Q: What does DFT-r2SCAN give for purple plague (AuAl2) in Fm-3m (at 300 K)?
A: The phonon frequency below which 50% of the heat is carried is 72 1/cm and the phonon frequency below which 90% of the heat is carried is 243 1/cm.

Task: estimate the DFT-r2SCAN result for N2S2SeY4 in C2/m (T/K = 600).
Answer: phonon frequency below which 50% of the heat is carried 63 1/cm and phonon frequency below which 90% of the heat is carried 184 1/cm

Q: What does r2SCAN+U give for CaCoO7P2 in P-1 (T/K = 600)?
A: The phonon frequency below which 50% of the heat is carried is 92 1/cm and the phonon frequency below which 90% of the heat is carried is 752 1/cm.

Task: estimate the r2SCAN+U result for BiNi2InO6 in R3 (at 300 K).
Answer: phonon frequency below which 50% of the heat is carried 57 1/cm and phonon frequency below which 90% of the heat is carried 108 1/cm

Q: What does DFT-r2SCAN give for HfZrO4 in P21 (at 300 K)?
A: The phonon frequency below which 50% of the heat is carried is 70 1/cm and the phonon frequency below which 90% of the heat is carried is 250 1/cm.

Q: What does DFT-r2SCAN give for FeGa2S4 in I-42m (T/K = 300)?
A: The phonon frequency below which 50% of the heat is carried is 52 1/cm and the phonon frequency below which 90% of the heat is carried is 108 1/cm.

Task: estimate the r2SCAN+U result for CoNiO4Rh in P4122 (T/K = 600).
Answer: phonon frequency below which 50% of the heat is carried 68 1/cm and phonon frequency below which 90% of the heat is carried 142 1/cm

Q: What does r2SCAN+rVV10 give for ZrNBr in R-3m (at 600 K)?
A: The phonon frequency below which 50% of the heat is carried is 75 1/cm and the phonon frequency below which 90% of the heat is carried is 182 1/cm.

Q: What does r2SCAN+U give for NiO6RuSb in P-31c (T/K = 600)?
A: The phonon frequency below which 50% of the heat is carried is 69 1/cm and the phonon frequency below which 90% of the heat is carried is 210 1/cm.

Q: What does r2SCAN+rVV10 give for BiClTe in P63mc (T/K = 600)?
A: The phonon frequency below which 50% of the heat is carried is 30 1/cm and the phonon frequency below which 90% of the heat is carried is 61 1/cm.

Q: What does DFT-r2SCAN give for Cu2CoSnS4 in I-42m (at 600 K)?
A: The phonon frequency below which 50% of the heat is carried is 42 1/cm and the phonon frequency below which 90% of the heat is carried is 76 1/cm.

Q: What does DFT-r2SCAN give for Ca2N4SrW in Pmn21 (T/K = 600)?
A: The phonon frequency below which 50% of the heat is carried is 49 1/cm and the phonon frequency below which 90% of the heat is carried is 154 1/cm.

Q: What does DFT-r2SCAN give for CaLu2O4 in Cmcm (T/K = 600)?
A: The phonon frequency below which 50% of the heat is carried is 71 1/cm and the phonon frequency below which 90% of the heat is carried is 227 1/cm.

Q: What does r2SCAN+rVV10 give for I6SnTh in P-31c (T/K = 300)?
A: The phonon frequency below which 50% of the heat is carried is 21 1/cm and the phonon frequency below which 90% of the heat is carried is 106 1/cm.

Task: estimate the DFT-r2SCAN result for LiF in Fm-3m (at 300 K).
Answer: phonon frequency below which 50% of the heat is carried 179 1/cm and phonon frequency below which 90% of the heat is carried 294 1/cm

Task: estimate the DFT-r2SCAN result for GaInLa2O6 in P21/c (T/K = 600).
Answer: phonon frequency below which 50% of the heat is carried 57 1/cm and phonon frequency below which 90% of the heat is carried 228 1/cm

Task: estimate the DFT-r2SCAN result for AlCoRuTi in F-43m (T/K = 600).
Answer: phonon frequency below which 50% of the heat is carried 146 1/cm and phonon frequency below which 90% of the heat is carried 267 1/cm

Task: estimate the r2SCAN+rVV10 result for CdIn2SnAs4 in I-42m (at 300 K).
Answer: phonon frequency below which 50% of the heat is carried 31 1/cm and phonon frequency below which 90% of the heat is carried 76 1/cm

Q: What does r2SCAN+U give for CrIrLaO6 in P-31c (T/K = 300)?
A: The phonon frequency below which 50% of the heat is carried is 61 1/cm and the phonon frequency below which 90% of the heat is carried is 217 1/cm.

Task: estimate the DFT-r2SCAN result for zircon-type HfO4Si (T/K = 600).
Answer: phonon frequency below which 50% of the heat is carried 83 1/cm and phonon frequency below which 90% of the heat is carried 289 1/cm

Task: estimate the r2SCAN+rVV10 result for BaMg2Sb2 in I4/mmm (T/K = 300).
Answer: phonon frequency below which 50% of the heat is carried 52 1/cm and phonon frequency below which 90% of the heat is carried 245 1/cm

Q: What does DFT-r2SCAN give for Li2Nb2S3Se in P3m1 (T/K = 300)?
A: The phonon frequency below which 50% of the heat is carried is 121 1/cm and the phonon frequency below which 90% of the heat is carried is 165 1/cm.

Q: What does DFT-r2SCAN give for O6RuSr4 in R-3c (T/K = 600)?
A: The phonon frequency below which 50% of the heat is carried is 66 1/cm and the phonon frequency below which 90% of the heat is carried is 230 1/cm.

Q: What does DFT-r2SCAN give for AgF4Na2 in P21/c (T/K = 300)?
A: The phonon frequency below which 50% of the heat is carried is 49 1/cm and the phonon frequency below which 90% of the heat is carried is 160 1/cm.

Q: What does DFT-r2SCAN give for AlBa2O6Ru in R-3m (T/K = 300)?
A: The phonon frequency below which 50% of the heat is carried is 61 1/cm and the phonon frequency below which 90% of the heat is carried is 246 1/cm.

Q: What does r2SCAN+U give for F6GaNiPd in C2/c (T/K = 600)?
A: The phonon frequency below which 50% of the heat is carried is 48 1/cm and the phonon frequency below which 90% of the heat is carried is 175 1/cm.

Q: What does DFT-r2SCAN give for CaF8Mg2Zn in Cmmm (T/K = 600)?
A: The phonon frequency below which 50% of the heat is carried is 90 1/cm and the phonon frequency below which 90% of the heat is carried is 267 1/cm.

Q: What does DFT-r2SCAN give for NaNdS2 in R-3m (at 300 K)?
A: The phonon frequency below which 50% of the heat is carried is 66 1/cm and the phonon frequency below which 90% of the heat is carried is 120 1/cm.

Task: estimate the r2SCAN+rVV10 result for Mo3S4Te4W in P-6m2 (T/K = 600).
Answer: phonon frequency below which 50% of the heat is carried 83 1/cm and phonon frequency below which 90% of the heat is carried 134 1/cm

Q: What does r2SCAN+rVV10 give for Hg3S4Tl2 in C2/c (T/K = 300)?
A: The phonon frequency below which 50% of the heat is carried is 19 1/cm and the phonon frequency below which 90% of the heat is carried is 83 1/cm.

Q: What does DFT-r2SCAN give for BiCaO3 in R3 (T/K = 600)?
A: The phonon frequency below which 50% of the heat is carried is 47 1/cm and the phonon frequency below which 90% of the heat is carried is 111 1/cm.

Task: estimate the DFT-r2SCAN result for CdO4S in Cmcm (T/K = 300).
Answer: phonon frequency below which 50% of the heat is carried 52 1/cm and phonon frequency below which 90% of the heat is carried 182 1/cm